Calculated properties

## gas-phase dissociation MoO2Cl2(SMe2) → MoO2Cl(SMe2) + Cl
r²SCAN-D4//ωB97X-D3(BJ) results
remark: not checked against measurements
bond dissociation energy (BDE) at 0 K: 3.56 eV

## the fcc Ir(111) / Si-terminated fluorite CoSi2(111) junction, listed from the bottom up, matched at 13:7 surface cells, strained by up to 0.7%, each crystal's close-packed rows turned from the last one's by 5°
r²SCAN results
remark: an idealized interface
vertical spacing between the top Ir plane and the bottom CoSi₂ plane: 1.85 angstrom
closest Ir–Si contact across the lower Ir/upper CoSi₂ interface: 2.26 angstrom
closest Ir–Co contact across the lower Ir/upper CoSi₂ interface: 2.57 angstrom

## the gas-phase dissociative ionization e⁻ + ZrCl2(OEt) → ZrCl2 + OEt⁺ (rearranged) + 2 e⁻
r²SCAN-D4//ωB97X-D3(BJ) results
remark: not checked against measurements
thermochemical reaction threshold ΔE(0 K): 11.53 eV

## CH₃CHCHC_ad → CH₂CHCHC_ad + H_ad on Al-terminated γ-TiAl (110)
optB88-vdW//rev-vdW-DF2 results
remark: the same calculation in rev-vdW-DF2 missed its lab check
energy barrier for the surface reaction from the adsorbed initial state: 1.25 eV